Q: What does optB88-vdW//r²SCAN+rVV10 give for the reaction O-H* + Ru(PhEt)(Et-chd) → O-Ru(PhEt)(Et-chd·H)* (Ru(PhEt)(Et-chd) = (1-ethyl-1,4-cyclohexadiene)(ethylbenzene)ruthenium) at a full inhibitor layer of (dimethylamino)trimethylsilane (bound by SiMe3(NMe2) + H* → SiC3H9* + C2H7N; 2.8 per nm²), less one molecule per cell, on amorphous SiO2 with 4.1 OH per nm² (1.45 nm² cell) (remark: not checked against measurements; an unconfirmed saddle; one patch of a glass that a learned potential made; the slab has a lower form)?
A: The transition-state energy (relative to the separated reactants) is -0.13 eV, the activation barrier (from the adsorbed state) is 1.02 eV and the shift of the transition-state energy by the inhibitor (inhibited less uninhibited surface, each at its best site) is 1.04 eV.